Simulation summary

formula	space group	theory	calculated band gap [eV]
Rb<sub>4</sub>InI<sub>5</sub>	I4	HSE06 hybrid DFT	3.50
LiCuPuSe3	Cmcm	r2SCAN meta-GGA	0.19
C<sub>14</sub>H<sub>14</sub>N<sub>2</sub>O<sub>3</sub>	P-1	HSE06 hybrid DFT	3.21
CsTl<sub>2</sub>Pb	P2<sub>1</sub>/m	HSE06 hybrid DFT	0.00
C13H12N4O2	P21/m	HSE06 hybrid DFT	2.41
KZnBe<sub>2</sub>F<sub>8</sub>	R-3	HSE06 hybrid DFT	0.07
PbEuZr2O6	Imm2	HSE06 hybrid DFT	1.91
Na<sub>2</sub>YRhO<sub>4</sub>	P2/m	r2SCAN meta-GGA	1.47